Simulation summary

r2SCAN+SOC predicts that a V_In× center in PdAu3Cu2In3 (P-62m, hexagonal) (27-site supercell, all Δμ = 0 relative to the elemental phases) (remark: doubtful: it includes the strain energy of another functional's geometry) has a defect formation energy of 0.75 eV.
r2SCAN gives a V_Co× center (next to 6 Co and 6 Pd) in Co2Pd (P-62m, hexagonal) (36-atom supercell, Pd-rich conditions) a defect formation energy of 1.70 eV.
MACE-MPA-0 (machine-learned potential) gives a Zr_Pd× center (site 5 of 5) in ZrPd14Au (P4/mmm, tetragonal) (32-site supercell, all Δμ = 0 relative to the elemental phases) a defect formation energy of -2.92 eV.
MACE-MPA-0+D3(BJ) (machine-learned potential) gives a V_Se× center (site 3 of 6) in BiSbSe3 (Pmn21, orthorhombic) (40-site supercell, all Δμ = 0 relative to the elemental phases) a defect formation energy of 1.76 eV.
HSE06 predicts that a C_i× center in Hf6CN (P-31c, trigonal) (32-site supercell, all Δμ = 0 relative to the elemental phases) (remark: doubtful: it includes the strain energy of another functional's geometry) has a defect formation energy of -1.51 eV.
AM05 predicts that a V_Ta× center (site 1 of 3) in Ta5NbRu6 (C2/m, monoclinic) (24-site supercell, all Δμ = 0 relative to the elemental phases) (remark: doubtful: it includes the strain energy of another functional's geometry) has a defect formation energy of 3.87 eV.
GAM gives a neutral B-on-Ga antisite in Sc2Rh5GaB2 (P4/mbm) (40-atom cell, from the pure elements) (remark: doubtful: it includes the strain energy of another functional's geometry) a defect formation energy of 2.51 eV.
optB88-vdW gives a Mg_Ag× center in Ca3Mg2Ag (P4/mmm, tetragonal) (24-site supercell, all Δμ = 0 relative to the elemental phases) a defect formation energy of 0.66 eV.
HSE06 predicts that a S_Ag× center in RbAgZnS2 (Cmme, orthorhombic) (40-site supercell, all Δμ = 0 relative to the elemental phases) (remark: doubtful: it includes the strain energy of another functional's geometry) has a defect formation energy of 1.67 eV.
HSE06 predicts that a V_P× center (site 5 of 6) in GaAl4B3P8 (Cm, monoclinic) (32-site supercell, all Δμ = 0 relative to the elemental phases) (remark: doubtful: it includes the strain energy of another functional's geometry) has a defect formation energy of 2.55 eV.
r2SCAN+D3(BJ) gives a V_U× center in alpha-UH2O4 (56-site supercell, all Δμ = 0 relative to the elemental phases) a defect formation energy of 16.58 eV.
PBEsol gives a neutral H interstitial in Si6Ge5Sn (P-4m2) (24-atom cell, from the pure elements) a defect formation energy of 1.22 eV.
r2SCAN predicts that a V_Ga× center (site 4 of 5) in In2Ga5Sb7 (R3m, rhombohedral) (42-site supercell, all Δμ = 0 relative to the elemental phases) (remark: doubtful) has a defect formation energy of 2.48 eV.
PET-OMAD-S (machine-learned potential) gives a V_Se× center (site 1 of 3) in Pb4Sn2Se3Te3 (P1, triclinic) (24-site supercell, all Δμ = 0 relative to the elemental phases) (remark: doubtful: the cell isn't fully relaxed) a defect formation energy of 2.14 eV.
PBEsol gives a V_Zr× center (site 3 of 3) in Zr5C4N (C2/m, monoclinic) (30-site supercell, all Δμ = 0 relative to the elemental phases) (remark: doubtful: it relaxed to a cell whose proportions differ from the given one's by over 8%) a defect formation energy of 9.29 eV.
PBEsol gives a V_N× center (site 2 of 5) in ZrTi3NbN5 (R3m, rhombohedral) (40-site supercell, all Δμ = 0 relative to the elemental phases) a defect formation energy of 2.93 eV.
r2SCAN gives a V_Co× center (next to 7 Al, 6 Co and 1 Nb) in NbCo6Al5 (Cmmm, orthorhombic) (36-site supercell, all Δμ = 0 relative to the elemental phases) (remark: doubtful: it includes the strain energy of another functional's geometry) a defect formation energy of 1.38 eV.
r2SCAN gives an O_i× center in LuPb2SbO6 (C2/m, monoclinic) (30-site supercell, all Δμ = 0 relative to the elemental phases) (remark: doubtful: the cell's symmetry or starting geometry may have kept it from a lower structure) a defect formation energy of 2.90 eV.
PET-MAD-S 1.6 (machine-learned potential) gives a v_Ti× center (14-fold site) in Ti2V5W5 (P3m1, trigonal) (36-site supercell, all Δμ = 0 relative to the elemental phases) a defect formation energy of 3.34 eV.
MACE-MPA-0 (machine-learned potential) predicts that a Nb_Al× center (next to 8 Al, 3 Nb and 1 W) in TiNb2WAl12 (Cmm2, orthorhombic) (48-site supercell, all Δμ = 0 relative to the elemental phases) has a defect formation energy of 1.81 eV.
LDA gives a V_Y× center in Mg3Y3CuZnAl (P-6, hexagonal) (27-site supercell, all Δμ = 0 relative to the elemental phases) (remark: doubtful: it includes the strain energy of another functional's geometry) a defect formation energy of 2.80 eV.
r2SCAN gives a Cu_Pt× center in PtPd4Cu3 (Pmma, orthorhombic) (32-site supercell, all Δμ = 0 relative to the elemental phases) a defect formation energy of -0.05 eV.
PBEsol gives a H_i× center in TiPd4Au3 (I4/mmm, tetragonal) (32-site supercell, all Δμ = 0 relative to the elemental phases) a defect formation energy of 0.17 eV.
SevenNet-0 (machine-learned potential) predicts that a Sb_As× center (site 5 of 5) in In6Ga2As5Sb3 (Cm, monoclinic) (32-site supercell, all Δμ = 0 relative to the elemental phases) has a defect formation energy of 0.33 eV.
MACE-MPA-0 (machine-learned potential) predicts that a N_i× center in TiPdIn (P63/mmc, hexagonal) (36-site supercell, all Δμ = 0 relative to the elemental phases) has a defect formation energy of -0.04 eV.
HSE06 predicts that a V_Si× center (9-fold site) in Pt2NiSi4 (R-3m, rhombohedral) (28-site supercell, all Δμ = 0 relative to the elemental phases) (remark: doubtful: it includes the strain energy of another functional's geometry) has a defect formation energy of 1.92 eV.
PET-OMat-S (machine-learned potential) gives a Ge_Si× center (site 2 of 2) in Pt2Pd4GeSi2 (P1, triclinic) (27-site supercell, all Δμ = 0 relative to the elemental phases) a defect formation energy of 0.80 eV.
r2SCAN predicts that a V_Si× center (site 4 of 5) in GeSi5 (P63mc, hexagonal) (48-atom supercell, Ge-rich conditions) (remark: doubtful: the cell, or its vacuum, may be too small for this result) has a defect formation energy of 2.95 eV.
r2SCAN gives a V_Cu× center in Mg2NiCu3 (R-3m, rhombohedral) (24-site supercell, all Δμ = 0 relative to the elemental phases) a defect formation energy of 1.30 eV.
PET-OMat-S (machine-learned potential) predicts that a V_Al× center (site 1 of 7) in InAl7P2As6 (R3m, rhombohedral) (48-site supercell, all Δμ = 0 relative to the elemental phases) has a defect formation energy of 3.90 eV.
r2SCAN+SOC predicts that a V_Ra× center in Ra2ScWO6 (Fm-3m, cubic) (40-site supercell, all Δμ = 0 relative to the elemental phases) has a defect formation energy of 3.03 eV.
PBEsol gives a neutral As-on-Na antisite in KNa2AsS4 (I-42m) (32-atom cell, from the pure elements) a defect formation energy of 3.27 eV.